HSE06 hybrid DFT gives Ta₆O (C2/m) (biaxial ε_∥ = +1.2%, (001) plane) a calculated VBM–CBM gap of 0.00 eV.
vdW-DF-cx gives RuIn₃ (P4₂/mnm) a calculated VBM–CBM gap of 0.22 eV.
DFT-LDA predicts that YLu₃Al₄ (Im3̄m) has a calculated VBM–CBM gap of 0.00 eV.
DFT-LDA predicts that ordered AlP₀.₂₅As₀.₇₅ (Amm2) has a calculated VBM–CBM gap of 1.34 eV.
PBEsol+DMFT gives RbMnSe₂ (I4̄m2) a calculated VBM–CBM gap of 0.00 eV.
r2SCAN meta-GGA predicts that Sc₂N (P3̄m1) has a calculated VBM–CBM gap of 0.00 eV.
HSE03 predicts that WAlSe4 (Cmmm) has a calculated VBM–CBM gap of 0.00 eV.
r2SCAN0 gives In3GaSe3S (Cm) (at 6 GPa) a calculated VBM–CBM gap of 2.27 eV.
DFT-LDA gives Ba₂Nb₂O₇ (C2/m) (under 12 GPa pressure) a calculated VBM–CBM gap of 2.35 eV.
revTPSS gives WRuAg2 (I-4m2) a calculated VBM–CBM gap of 0.00 eV.
DFT-LDA predicts that Mg₃Rh₃In (R3̄m) has a calculated VBM–CBM gap of 0.00 eV.
WC predicts that NiWB₂ (Pm) has a calculated VBM–CBM gap of 0.00 eV.